DFT results

zinc aluminum selenide [I-4], (100) slab, terminated by a half layer of Se, with ZnAl2 beneath
functional: r2SCAN
surface energy: 0.56 J/m²

Ni3Sb4O6F6 [I-43m], (110) slab, terminated by a half layer of Ni2F2, with Sb beneath
functional: r2SCAN+U
surface energy: 0.71 J/m²